As2O12PbSc2Sr3 (Pn-3m) / r²SCAN / magnetic moment 0.00 μB per atom
O7P2V (I2_12_12_1) / r²SCAN+U / magnetic moment 0.00 μB per atom
cubic strontium titanium trioxide (Pm-3m) / r²SCAN / density 5.11 g/cm³ / energy above competing phases -46 meV/atom / cohesive energy 6.44 eV/atom; vs expt.: density = 5.11 g/cm³ (theoretical full density)
Mg2N3Ta (P2_1/c) / GGA-PBEsol / shear modulus 142 GPa / Young's modulus 338 GPa